First-principles data

Compound  Symmetry  Functional  Remark  Formation energy per atom [eV atom⁻¹]
HfZrSnN  P-6m2  r²SCAN-L  -  -1.1
NaGaS$_{2}$  P$\bar{3}$m1  PET-OMat-S (machine-learned potential)  -  -0.8
SrPbF$_{6}$  P312  LDA  doubtful: it includes the strain energy of another functional's geometry  -2.9
Sc$_{3}$CoPd$_{2}$  P4/mmm  SevenNet-0 (machine-learned potential)  -  -0.7